DFT-PBEsol run on MnO (space group R-3m, #166), uniaxial strain ε = +2% along [11-20] finished: electron effective mass = 0.33 m_e
DFT-PBE run on ZrSiO4 (space group Cmmm, #65) finished: electron effective mass = 0.55 m_e
DFT-PBE run on ordered Zr0.5Hf0.5O2 (space group P21, #4), in the unit cell of ZrTiO4 finished: electron effective mass = 1.38 m_e
rev-vdW-DF2 run on WO2F2 (space group Pmc21), -2% biaxial strain in the (100) plane (remark: doubtful) finished: electron effective mass = 0.58 m_e
DFT (LDA) run on marcasite FeS2 (space group Pnnm), +1.5% biaxial strain in the (001) plane finished: electron effective mass = 1.42 m_e
DFT (LDA) run on Cu4AlGa3O8 (space group P-3m1, #164) finished: electron effective mass = 0.55 m_e
vdW-DF-C09 run on LuKTe2 (space group I4/mcm, #140) finished: electron effective mass = 0.99 m_e
DFT-PBEsol run on HfGe5N8 (space group I-4, #82) finished: electron effective mass = 0.22 m_e
DFT-PBEsol run on NaBiO2 (space group R-3m, #166) finished: electron effective mass = 0.34 m_e
DFT (LDA) run on P2SiWO8 (space group Pm, #6) finished: electron effective mass = 2.11 m_e
DFT-PBE run on SnO2 (space group P6222, #180), in the unit cell of TiO2 finished: electron effective mass = 0.39 m_e [expt.: unstrained SnO2 (P42/mnm): electron mass 0.3 m_e (density-of-states)]
DFT-r2SCAN run on Sc2InAlO6 (space group P-6m2, #187), under 16 GPa finished: electron effective mass = 0.67 m_e
mBJ run on In2Si2O7 (space group C2/m, #12) finished: electron effective mass = 0.45 m_e
DFT (LDA) run on InGaAlN3 (space group Cm, #8) finished: electron effective mass = 0.16 m_e
DFT-PBE run on W2MoO9 (space group Cmmm, #65), under 10 GPa (remark: doubtful) finished: electron effective mass = 0.23 m_e
DFT-PBEsol run on LiCaAlF6 (space group P-31c), +0.75% biaxial strain in the (0001) plane finished: electron effective mass = 0.58 m_e
DFT-PBEsol run on ordered Zr0.5Ti0.5O2 (space group P-4m2, #115), under 6 GPa (remark: doubtful) finished: electron effective mass = 0.96 m_e
GLLB-SC run on 2H-SiC, uniaxial strain ∥ [11-20]: -2.25%, transverse dimensions constant finished: electron effective mass = 0.37 m_e [expt.: unstrained SiC (phase not stated): electron mass 0.6 m_e]
DFT-r2SCAN run on HfZrSn2Se8, atomically thin sheet, in the unit cell of HfZrSn2S8 finished: electron effective mass = 0.49 m_e
DFT-PBEsol run on GaAl3P3As (space group R3m), +1% uniaxial strain along [0001] finished: electron effective mass = 0.33 m_e
DFT (LDA) run on ordered Sc0.25Al0.75N (space group P3m1, #156), under 4 GPa finished: electron effective mass = 0.90 m_e
DFT-PBE run on La2LuTaO7 (space group Cmmm, #65) finished: electron effective mass = 0.58 m_e
DFT-PBEsol run on PbSnHfZrO6 (space group F-43m, #216) finished: electron effective mass = 0.25 m_e
DFT-r2SCAN run on Zn2InAl3O8 (space group R-3m, #166) finished: electron effective mass = 0.33 m_e
rSCAN run on CsBiZr2O6 (space group P4/mmm, #123) finished: electron effective mass = 0.39 m_e
DFT-PBE run on Y2O2Se (space group P-3m1) finished: electron effective mass = 0.64 m_e
DFT-PBEsol run on ordered Mg0.25Hg0.75S (space group Pm, #6) (remark: doubtful: the gap is so narrow that the bands may be inverted) finished: electron effective mass = 0.04 m_e
DFT-PBEsol run on SnSi2N4 (space group Imma, #74) finished: electron effective mass = 0.38 m_e
DFT-PBE run on YLuTa2O8 (space group C2, #5), +2.4% (001) biaxial strain finished: electron effective mass = 1.58 m_e
DFT-PBE run on YGa2N3 (space group P3m1, #156) finished: electron effective mass = 0.15 m_e
rVV10 run on ordered Ge0.3Si0.7 (space group Imm2, #44), +1.5% (001) biaxial strain finished: electron effective mass = 0.27 m_e
SCAN run on K3Cl2Br (space group P-3m1, #164), +1% (0001) biaxial strain finished: electron effective mass = 0.39 m_e